First-principles data

- In6As4SbP (space group Cm): r2SCAN+D3(BJ) (remark: doubtful: it includes the strain energy of another functional's geometry) energy of mixing from In3As2Sb and In3As2P in the Imm2 structure 6.850 meV/atom